Computed values

ωB97M-V/SMD//B3LYP-D4 with no outer waters run on the aqueous conversion of [Co(C4H4O6)(H2O)4]⁺ (octahedral, singlet, ligand bound by 1 alcohol O and 1 carboxyl O, protonated at alcohol O and carboxyl O) to [Co(C4H5O6)(OH)(H2O)3]⁺ (octahedral, quintet, ligand bound by 1 alcohol OH and 1 carboxyl O, protonated at alcohol O, carboxyl O and coordinated alcohol O), balanced by liquid water; ligand, in any protonation state: L-tartrate (remark: not checked against measurements) finished: ΔG° at 25 °C = 47.5 kJ mol⁻¹
ωB97M-V/SMD//B3LYP-D4 with no outer waters run on aqueous conversion of [Cu(C4H13N3)(H2O)]⁺ (roughly tetrahedral, singlet, ligand bound by 3 amine N) to [Cu(C4H13N3)]⁺ (T-shaped, singlet, ligand bound by 3 amine N), balanced by liquid water; ligand, in any protonation state: diethylenetriamine (remark: not checked against measurements) finished: ΔG° at 25 °C = -6.7 kJ mol⁻¹